When n-type conduction in laitakarite (Bi4Se3) [R-3m] is calculated with r2SCAN + SOC (remark: The undoped crystal's own electrons and holes change the coefficient by 10 μV/K or more up to 10²⁰ per cm³ at 300 K, up to 10²¹ at 600 K and up to 10²¹ at 900 K, and the second set's often at heavier doping and lower temperature too. Those values hang on the overlap, and on giving electrons and holes the same relaxation time. r2SCAN can close a real gap. HSE06 gives these bands no gap), the thermoelectric power (TEP) at 900 K with doping of 1e+18 per cubic centimetre is -75 μV/K, the thermoelectric power (TEP) at 900 K with doping of 1e+19 per cubic centimetre is -76 μV/K, the thermoelectric power (TEP) at 900 K with doping of 1e+20 per cubic centimetre is -83 μV/K and the thermoelectric power (TEP) at 900 K with doping of 1e+21 per cubic centimetre is -62 μV/K.
We ran r2SCAN on ZnPdY [Pnma] and found that its a-axis plasma energy is 4.2 eV, its plasma frequency along the b axis is 5.1 eV and its c-axis plasma frequency is 2.7 eV.
When SrBi2Te4 [R-3m] is calculated with r2SCAN+rVV10, the average phonon frequency of the Sr atoms is 110 1/cm, the average phonon frequency of the Bi atoms is 69 1/cm and the average phonon frequency of the Te atoms is 91 1/cm.
We ran r2SCAN+rVV10 and r2SCAN on CdMgTe2 [Pmc2_1] (remark: signs depend on the cell's orientation) and found that its piezoelectric stress constant (e15) is 0.10 C/m², its piezoelectric stress constant (e24) is 0.10 C/m², its piezoelectric stress constant (e31) is 0.12 C/m², its piezoelectric stress constant (e32) is 0.11 C/m² and its piezoelectric stress constant (e33) is -0.17 C/m².
When AuNa5O4 [C2/m] (calculated at 300 K) is calculated with r2SCAN, the lattice thermal conductivity is 7.1 W/mK, the isotopically pure κph is 7.1 W/mK, the κph with boundary scattering for 100 nm grains is 5.0 W/mK, the phonon thermal diffusivity Dph is 2.9 mm²/s, the volumetric heat capacity at constant volume is 2.41 MJ/(m³ K) and the heat-capacity-weighted anharmonic phonon linewidth as a percentage of frequency is 2.0.
When BiCa2SbO6 [R3] (calculated at 600 K) is calculated with r2SCAN, the ω at 50% κph accumulation is 52 1/cm and the ω at 90% κph accumulation is 212 1/cm.
When NiAsSe [P2_13] is calculated with r2SCAN, the total e–ph coupling constant is 0.26, the Σλ_ν/λ for the three lowest phonon branches (ν = 1–3) is 13 %, the critical temperature for superconductivity is 0.00 K, the superconducting critical temperature Tc (anisotropic calculation) is 0.00 K, the phonon-enhanced Sommerfeld coefficient is 4.6 mJ/(K² mol of formula units) and the spin-summed Fermi-level DOS is 0.52 per eV per atom.
We ran r2SCAN on Rh2SrP2 [I4/mmm] and found that its highest phonon energy ħω_max is 46 meV.
When Y4O4S3 [Amm2] is calculated with r2SCAN (remark: signs depend on the cell's orientation), the lattice contribution to the linear electro-optic coefficient r13 is 2.28 pm/V, the lattice contribution to the linear electro-optic coefficient r51 is 0.33 pm/V, the lattice contribution to the linear electro-optic coefficient r33 is 0.52 pm/V, the lattice contribution to the linear electro-optic coefficient r42 is 0.08 pm/V and the lattice contribution to the linear electro-optic coefficient r23 is -0.17 pm/V.
We ran r2SCAN+rVV10 on RbCs3Cl4 [Cmmm] (remark: without LO-TO splitting) and found that its highest Γ-point phonon frequency is 149 1/cm.
We ran r2SCAN on SnBe2SiP4 [I-4] and found that its high-frequency dielectric constant ε∞ is 9.33, its lattice contribution to the static dielectric constant is 1.64, its RI is 3.05, its linear birefringence is 0.046, its electronic zero-frequency reflectivity R(0) is 0.257 and its electronic polarizability αe is 25.6 Å³ per formula unit.
We ran r2SCAN on OsInCa2O6 [P2_1/c] and found that its RMS atomic displacement (Ca, a axis, 298 K) is 0.083 Å, its Ca rms displacement from equilibrium along b, ⟨u_b²⟩^(1/2), at 298 K is 0.077 Å, its √⟨u_c²⟩ of Ca at 298 K is 0.087 Å, its RMS atomic displacement (In, a axis, 298 K) is 0.063 Å, its In rms displacement from equilibrium along b, ⟨u_b²⟩^(1/2), at 298 K is 0.060 Å and its √⟨u_c²⟩ of In at 298 K is 0.065 Å.
When CuTe2Br [P2_1/c] is calculated with HSE06 + SOC, the thermopower S (undoped, T = 600 K) is -342 μV/K and the thermopower S (undoped, T = 900 K) is -273 μV/K.
When PdCaBN [P4/nmm] is calculated with HSE06 + SOC, the intrinsic carrier conc. (T = 300 K) is 1.8e+19 cm^-3, the intrinsic carrier conc. (T = 600 K) is 6.1e+19 cm^-3 and the intrinsic carrier conc. (T = 900 K) is 1.3e+20 cm^-3.
When InScF6 [R-3] (calculated at 300 K) is calculated with r2SCAN, the phonon frequency below which 50% of the heat is carried for a grain size of 100 nm is 66 1/cm and the phonon frequency below which 90% of the heat is carried for a grain size of 100 nm is 258 1/cm.
We ran r2SCAN on eta-Mn3N2 [I4/mmm] and found that its ZPE-induced relative change in equilibrium volume is 0.91 % of volume, its V(300 K) is 10.73 Å3/atom, its density ρ at room temperature is 5.97 g/cm³, its static bulk modulus is 135 GPa, its bulk modulus (0 K) is 131 GPa and its bulk modulus (300 K) is 129 GPa.
We ran r2SCAN+rVV10 on C12H8MnN2O4 [C2/c] and found that its average phonon frequency of the N atoms is 712 1/cm, its average phonon frequency of the H atoms is 1679 1/cm, its average phonon frequency of the Mn atoms is 175 1/cm, its average phonon frequency of the C atoms is 878 1/cm and its average phonon frequency of the O atoms is 487 1/cm.
When Zn2CuCa2P3 [P6_3/mmc] is calculated with r2SCAN + SOC (remark: The undoped crystal's own electrons and holes change the coefficient by 10 μV/K or more up to 10¹⁹ per cm³ at 600 K and up to 10¹⁹ at 900 K, and the second set's often at heavier doping and lower temperature too. Those values hang on the gap, and on giving electrons and holes the same relaxation time. r2SCAN usually makes a gap too narrow. HSE06 gives these bands a gap of 0.88 eV), the thermopower S (undoped, a direction, 300 K) is 347 μV/K, the thermopower S (undoped, a direction, 600 K) is 152 μV/K and the thermopower S (undoped, a direction, 900 K) is 97 μV/K.
When Ag3BO3 [R-3c] is calculated with r2SCAN, the highest phonon frequency ω_max is 1289 1/cm, the highest LO phonon frequency at Γ is 1289 1/cm, the phonon band center is 365 1/cm, the Debye temperature from the mean phonon frequency is 701 K, the widest gap in the phonon density of states is 264 1/cm and the zero-point vibrational energy is 68.0 meV atom⁻¹.
We ran r2SCAN on Sn2PdRhBa [P4/nmm] and found that its superconducting transition temperature for μ* = 0.10 is 0.16 K and its superconducting transition temperature for μ* = 0.16 is 0.00 K.
When CaV2P3O12 [C2] is calculated with r2SCAN+U, the RMS atomic displacement (P, a axis, 298 K) is 0.064 Å, the P rms displacement from equilibrium along b, ⟨u_b²⟩^(1/2), at 298 K is 0.064 Å, the √⟨u_c²⟩ of P at 298 K is 0.067 Å, the RMS atomic displacement (O, a axis, 298 K) is 0.103 Å, the O rms displacement from equilibrium along b, ⟨u_b²⟩^(1/2), at 298 K is 0.104 Å and the √⟨u_c²⟩ of O at 298 K is 0.101 Å.
We ran r2SCAN on SiPN3 [P21] and found that its conduction-band Fröhlich electron–phonon coupling constant is 1.33, its polaron binding energy for electrons is 160 meV, its electron polaron mass is 1.1 m_e, its hole Fröhlich coupling constant is 1.99, its polaron binding energy Ep (holes) is 235 meV and its effective mass of the hole polaron is 2.8 m_e.
We ran r2SCAN on 4H-ZnS and found that its lattice dilation term of the bandgap temperature coefficient at room temperature is -0.09 meV/K, its ΔEg from zero-point lattice expansion is -26 meV and its thermal expansion contribution to the band gap renormalization at room temperature (including zero-point expansion) is -40 meV.
We ran r2SCAN + SOC on Ba3Li4Sb4 [Immm] (remark: The undoped crystal's own electrons and holes change the coefficient by 10 μV/K or more up to 10²⁰ per cm³ at 300 K, up to 10²⁰ at 600 K and up to 10²⁰ at 900 K, and the second set's often at heavier doping and lower temperature too. Those values, of which some even have their sign reversed, hang on the overlap, and on giving electrons and holes the same relaxation time. r2SCAN can close a real gap. HSE06 gives these bands a gap of 0.02 eV) and found that its thermopower S (undoped, a direction, 300 K) is 59 μV/K, its thermopower S (undoped, a direction, 600 K) is 80 μV/K, its thermopower S (undoped, a direction, 900 K) is 82 μV/K, its thermopower S (undoped, b direction, 300 K) is -35 μV/K, its thermopower S (undoped, b direction, 600 K) is -49 μV/K and its thermopower S (undoped, b direction, 900 K) is -62 μV/K.
When C14H8N2O6U [P-1] is calculated with HSE06, the high-frequency dielectric constant ε∞ is 3.54, the RI is 1.88, the linear birefringence is 0.737, the electronic zero-frequency reflectivity R(0) is 0.093 and the electronic polarizability αe is 36.5 Å³ per formula unit.
When YBiCu2O2Se2 [P4mm] is calculated with HSE06, the high-frequency dielectric constant ε∞ is 8.42, the RI is 2.90, the linear birefringence is 0.174, the electronic zero-frequency reflectivity R(0) is 0.237 and the electronic polarizability αe is 22.9 Å³ per formula unit.
We ran r2SCAN + SOC on electrons in SnTa2O6 [C2/m] and found that its maximum S²σ/τ at room temperature is 10 ×10¹⁰ W/(m K² s), its maximum S²σ/τ at 600 K is 23 ×10¹⁰ W/(m K² s) and its maximum S²σ/τ at 900 K is 32 ×10¹⁰ W/(m K² s).
When BaCr2P4O14 [P-1] is calculated with r2SCAN+U, the single-axis rms displacement u_rms (Ba, 0 K) is 0.041 Å, the single-axis rms displacement u_rms (Cr, 0 K) is 0.036 Å, the single-axis rms displacement u_rms (P, 0 K) is 0.039 Å and the single-axis rms displacement u_rms (O, 0 K) is 0.056 Å.
We ran r2SCAN on alpha-WB and found that its elastic compliance sum S11 + S12 at 0 K is 1.59 1/TPa, its compliance coefficient S13 (0 K) is -0.63 1/TPa and its compliance coefficient S33 (0 K) is 2.18 1/TPa.
We ran r2SCAN on the Pt 4f core level of WPt2 [Immm] (reference: platinum, in space group 225) and found that its binding energy with respect to EF is 72.20 eV, its core-level binding energy shift is 1.13 eV, its initial-state core-level shift is 0.65 eV and its screening contribution to the core-level shift is 0.48 eV.
We ran r2SCAN + SOC on positive charge carriers (holes) in ZrS3 [P2_1/m] and found that its thermoelectric power (TEP) at 900 K with doping of 1e+18 per cubic centimetre is 777 μV/K, its thermoelectric power (TEP) at 900 K with doping of 1e+19 per cubic centimetre is 583 μV/K, its thermoelectric power (TEP) at 900 K with doping of 1e+20 per cubic centimetre is 386 μV/K and its thermoelectric power (TEP) at 900 K with doping of 1e+21 per cubic centimetre is 198 μV/K.
We ran r2SCAN + SOC on holes in CuSbS3 [R-3] (remark: The undoped crystal's own electrons and holes change the coefficient by 10 μV/K or more up to 10¹⁸ per cm³ at 300 K, up to 10¹⁹ at 600 K and up to 10²⁰ at 900 K, and the second set's often at heavier doping and lower temperature too. Those values, of which some even have their sign reversed, hang on the gap, and on giving electrons and holes the same relaxation time. r2SCAN usually makes a gap too narrow. HSE06 gives these bands a gap of 0.86 eV) and found that its maximum S²σ/τ at room temperature is 21 ×10¹⁰ W/(m K² s), its maximum S²σ/τ at 600 K is 48 ×10¹⁰ W/(m K² s) and its maximum S²σ/τ at 900 K is 73 ×10¹⁰ W/(m K² s).